MgIn6Ga [P4/mmm] by r2SCAN -> reflectance (450 nm) 91 %, reflectance (550 nm) 90 %, reflectance (633 nm) 90 %, reflectance (650 nm) 90 %
MgCu2In2 [P-3m1] by r2SCAN -> resistivity times mean free path along worst axis 18.5 ×10⁻¹⁶ Ω m²
La6Ge2SiTe3 [C2/m] by r2SCAN+rVV10 -> states at Fermi level with spin-orbit coupling 0.10 per eV per atom
antiperovskite Co3PdN by r2SCAN -> plasma frequency 2.91 eV, rms Fermi velocity 2.04 ×10⁵ m/s, resistivity times mean free path 14.6 ×10⁻¹⁶ Ω m², spin polarisation of current 3 %
La2Au3As3 [P63/mcm] by r2SCAN+rVV10 -> nearest neighbours (Au–As) 2.52 Å, nearest neighbours (La–As) 3.25 Å
FePt8 [I4/mmm] by r2SCAN -> volume 15.0 Å³/atom
Sc2ZrRh5Ge2 [P4/mbm] by r2SCAN -> field gradient Vzz (Sc) -1.02 ×10²¹ V/m², field gradient's asymmetry (Sc) 0.83, quadrupole coupling size (Sc) 5.43 MHz, highest NQR line (Sc) 1.08 MHz, field gradient Vzz (Zr) -1.80 ×10²¹ V/m², field gradient's asymmetry (Zr) 0.00
Hg3ZrS2Cl6 [P21/c] by r2SCAN + spin-orbit coupling -> valence spin splitting 0.00 meV, valence spin splitting coefficient α 0.00 eV Å, conduction spin splitting 0.00 meV, conduction spin splitting coefficient α 0.00 eV Å
ordered ScIn0.5Al2.5 [Amm2] by r2SCAN -> states at the Fermi level 0.47 per eV per atom
Fe4Ir [I4/m] by r2SCAN -> field gradient Vzz (Fe) -0.37 ×10²¹ V/m², field gradient's asymmetry (Fe) 0.60
rubidium dititanate [C2/m] by r2SCAN shifted to the HSE06 gap -> refractive index at 589 nm (along b) 1.81, refractive index at 589 nm (nearly perpendicular to the bc plane) 1.86, refractive index at 589 nm (at 7° from c) 1.94
LaPt2Al9 [I41/amd] by r2SCAN -> states at the Fermi level 0.27 per eV per atom
TmRu2 [P63/mmc] by r2SCAN -> unscreened plasma energy of free electrons 4.01 eV, least unscreened plasma energy over polarisations 3.75 eV, plasmonic quality −ε1/ε2 at 633 nm 0.20, sunlight absorbed by an opaque piece 35 %, daylight through a 10 nm film 14 %, mean interband ε2 from 800 to 2500 nm 53
LaAg6Al6 [Immm] by r2SCAN -> bulk modulus 95 GPa
GdNiB5O10 [P21/c] by r2SCAN+U -> energy above hull 0.0 meV/atom, density 4.69 g/cm³
SrMgAu2Zn2 [P-3m1] by r2SCAN -> electrons per atom (filled shells, Au 5d) 9.8, band centre from the Fermi level (filled shells, Au 5d) -4.91 eV, electrons per atom (filled shells, Zn 3d) 10, band centre from the Fermi level (filled shells, Zn 3d) -7.54 eV